r2SCAN+rVV10 gives 1T-Gd2CCl2 a theoretical density of 5.88 g/cm³, an E_compound − E_competing phases of 13 meV atom⁻¹ and a cohesive energy per atom of 5.55 eV atom⁻¹. DFT-r2SCAN predicts that Ga3Ir2Sr in P6/mmm has a theoretical density of 10.27 g/cm³, an E_compound − E_competing phases of 164 meV atom⁻¹, a cohesive energy per atom of 4.57 eV atom⁻¹ and a DOS at the Fermi level of 0.44 per eV per atom. DFT-PBEsol predicts that V5SiC2 in I4/mcm has a theoretical density of 6.11 g/cm³, an E_compound − E_competing phases of -2 meV atom⁻¹ and a DOS at the Fermi level of 0.42 per eV per atom. DFT-r2SCAN predicts that LaIrGe in I41md has a theoretical density of 9.85 g/cm³, an E_compound − E_competing phases of 6 meV atom⁻¹, a cohesive energy per atom of 5.92 eV atom⁻¹ and a DOS at the Fermi level of 0.38 per eV per atom. DFT-PBEsol gives NbNi2Se3 in P21/m a theoretical density of 6.51 g/cm³, an E_compound − E_competing phases of 4 meV atom⁻¹ and a DOS at the Fermi level of 0.64 per eV per atom. DFT-r2SCAN predicts that IrRu2B2 in P4/mbm has a theoretical density of 12.98 g/cm³, an E_compound − E_competing phases of 177 meV atom⁻¹, a cohesive energy per atom of 6.51 eV atom⁻¹ and a DOS at the Fermi level of 0.51 per eV per atom. In the lab, ZnSnAs2 (I-42d) shows a density of 5.53 g/cm³ (chalcopyrite, pycnometric). DFT-r2SCAN gives chalcopyrite zinc tin arsenide a theoretical density of 5.48 g/cm³, an E_compound − E_competing phases of -93 meV atom⁻¹ and a cohesive energy per atom of 2.88 eV atom⁻¹. DFT-r2SCAN gives CoZrGe3 in Pbcm a theoretical density of 7.53 g/cm³, an E_compound − E_competing phases of 24 meV atom⁻¹, a cohesive energy per atom of 4.81 eV atom⁻¹ and a DOS at the Fermi level of 0.43 per eV per atom. DFT-r2SCAN predicts that BeCd3Te4 in P-43m has a theoretical density of 5.61 g/cm³, an E_compound − E_competing phases of 32 meV atom⁻¹ and a cohesive energy per atom of 2.52 eV atom⁻¹. DFT-r2SCAN gives AgZn2BO4 in Pmn21 a theoretical density of 6.20 g/cm³, an E_compound − E_competing phases of 38 meV atom⁻¹ and a cohesive energy per atom of 4.56 eV atom⁻¹. r2SCAN+rVV10 predicts that La3Ni in Pnma has a theoretical density of 6.71 g/cm³, an E_compound − E_competing phases of 2 meV atom⁻¹, a cohesive energy per atom of 4.56 eV atom⁻¹ and a DOS at the Fermi level of 0.92 per eV per atom. As measured, CsYCdSe3 (Cmcm) has a density of 5.114 g/cm³ (orthorhombic, 153 K, calculated from X-ray cell). DFT-r2SCAN predicts that CsYCdSe3 in Cmcm has a theoretical density of 4.92 g/cm³, an E_compound − E_competing phases of -8 meV atom⁻¹ and a cohesive energy per atom of 3.86 eV atom⁻¹. DFT-r2SCAN predicts that tetragonal spinel lithium zinc niobate has a theoretical density of 4.94 g/cm³, an E_compound − E_competing phases of 0 meV atom⁻¹ and a cohesive energy per atom of 5.44 eV atom⁻¹. DFT-r2SCAN gives Hf2Na5F13 in C2/m a theoretical density of 4.55 g/cm³, an E_compound − E_competing phases of -14 meV atom⁻¹ and a cohesive energy per atom of 5.08 eV atom⁻¹. DFT-r2SCAN predicts that AuPt8La3 in R3m has a theoretical density of 15.54 g/cm³, an E_compound − E_competing phases of -25 meV atom⁻¹, a cohesive energy per atom of 6.08 eV atom⁻¹ and a DOS at the Fermi level of 0.56 per eV per atom. DFT-r2SCAN gives MoHfP in P-62m a theoretical density of 10.83 g/cm³, an E_compound − E_competing phases of -76 meV atom⁻¹, a cohesive energy per atom of 6.16 eV atom⁻¹ and a DOS at the Fermi level of 0.33 per eV per atom. DFT-r2SCAN predicts that Al2CTe in I-42d has a theoretical density of 4.31 g/cm³, an E_compound − E_competing phases of 103 meV atom⁻¹ and a cohesive energy per atom of 4.53 eV atom⁻¹. r2SCAN+U predicts that V2TiO6 in Cm has a theoretical density of 4.15 g/cm³ and an E_compound − E_competing phases of 91 meV atom⁻¹. r2SCAN+rVV10 predicts that In3AlP4 in P-43m has a theoretical density of 4.27 g/cm³, an E_compound − E_competing phases of 9 meV atom⁻¹ and a cohesive energy per atom of 3.68 eV atom⁻¹. OFR2 predicts that MnRu4Ga3 in I4/mmm has a theoretical density of 10.53 g/cm³ and a DOS at the Fermi level of 0.79 per eV per atom. DFT-r2SCAN gives Zr7AuO16 in P1 a theoretical density of 6.62 g/cm³, an E_compound − E_competing phases of 84 meV atom⁻¹ and a cohesive energy per atom of 6.90 eV atom⁻¹. r2SCAN+rVV10 predicts that AlGaN2 in P3m1 has a theoretical density of 4.77 g/cm³, an E_compound − E_competing phases of 8 meV atom⁻¹ and a cohesive energy per atom of 5.28 eV atom⁻¹. DFT-r2SCAN gives WZnN2 in P6_3/mmc a theoretical density of 11.71 g/cm³, an E_compound − E_competing phases of 35 meV atom⁻¹ and a cohesive energy per atom of 5.17 eV atom⁻¹. r2SCAN+U+rVV10 predicts that nickel metavanadate (NiV2O6) in P-1 has a theoretical density of 4.42 g/cm³ and an E_compound − E_competing phases of -9 meV atom⁻¹. r2SCANh predicts that Pb16Tm7ScSb8O48 in C2 has a theoretical density of 9.35 g/cm³ and an E_compound − E_competing phases of 25 meV atom⁻¹. DFT-r2SCAN predicts that Heusler MnRh2Ge has a theoretical density of 10.06 g/cm³, an E_compound − E_competing phases of -15 meV atom⁻¹, a cohesive energy per atom of 5.07 eV atom⁻¹ and a DOS at the Fermi level of 0.27 per eV per atom. DFT-r2SCAN predicts that Na2GeTeO6 in R3 has a theoretical density of 4.75 g/cm³, an E_compound − E_competing phases of -44 meV atom⁻¹ and a cohesive energy per atom of 4.22 eV atom⁻¹. DFT-r2SCAN gives CuPtBa2 in R3m a theoretical density of 5.99 g/cm³, an E_compound − E_competing phases of 49 meV atom⁻¹, a cohesive energy per atom of 3.91 eV atom⁻¹ and a DOS at the Fermi level of 0.94 per eV per atom. DFT-r2SCAN gives AlGa7P8 in F-43m a theoretical density of 3.91 g/cm³, an E_compound − E_competing phases of 1 meV atom⁻¹ and a cohesive energy per atom of 3.71 eV atom⁻¹. DFT-r2SCAN gives Zn2CuTb in Cmcm a theoretical density of 8.50 g/cm³. DFT-r2SCAN gives HfMg2O4 in P4_122 a theoretical density of 5.91 g/cm³ and a cohesive energy per atom of 6.30 eV atom⁻¹. r2SCAN+rVV10 gives InAsTe2 in R-3m a theoretical density of 6.57 g/cm³, an E_compound − E_competing phases of 164 meV atom⁻¹, a cohesive energy per atom of 2.78 eV atom⁻¹ and a DOS at the Fermi level of 0.12 per eV per atom.